Simulation summary

r2SCAN+rVV10 gives the band of the rock of CH3 bonded to Ga (mixed with the bend of SiH bonded to three Si; the 3rd highest in wavenumber of 3 such; one mode per cell) at the reacting site after the step Ga(CH3)3(g) → Ga(CH3)2* + CH3* (at two bonded surface atoms (bare Si and bare Si)) on otherwise H-covered Si(110) (1.3 nm² cell) (remark: the product may have lower forms) a harmonic wavenumber of 613 cm-1 and a harmonic wavenumber with D in place of H of 458 cm-1. HSE06 predicts that interstitial O near the interface of SiO2 on the polar faces of Al0.25Ga0.75N (0.5 Å into the amorphous SiO2 from interface 2, the N face, (000-1), of Al0.25Ga0.75N against SiO2, bonded to 1 Ga + 1 Si at charge +2, bonded to 1 Ga + 1 Si at charge -2) (remark: one site in one model; its depth differs with its charge) has a net spin moment (charge state -1) of 1 μB, a length of the O atom's shortest bond, to Si (charge state -1) of 1.649 Å, an intrinsic atomic orbital (IAO) charge of the O atom (charge state -1) of -0.48 e and a largest Hirshfeld spin of one atom, on O (charge state -1) of 0.87 μB. HSE06 on r2SCAN+rVV10 geometries gives polar orthorhombic (Pca21) Hf0.5Zr0.5O2 with Ba on 6.25% of the cation sites and compensating vacancies on 3.12% of the O sites (uniform switching through the tetragonal structure, (001) film, ε_biax = 0%, one quasirandom Hf15Zr15Ba2O62 cell) (remark: not checked against measurements; the tetragonal structure is distorted; the reversed state isn't stable) a barrier to reach the tetragonal phase of 36.0 meV per formula unit. rev-vdW-DF2 gives an ordered monolayer of the carboxylic acid C19H38O2 (R-COOH → RCOO* + ½ H2, R = octadecyl) on (110) face of bare copper (4.46 molecules/nm², 2 per cell) (remark: not checked against measurements; a thicker slab binds a little more weakly) a reaction energy per molecule (from the uncoated surface and the gas, negative if favourable) of -2.64 eV and a reaction energy per area (from the uncoated surface and the gas, negative if favourable) of -11.8 eV/nm².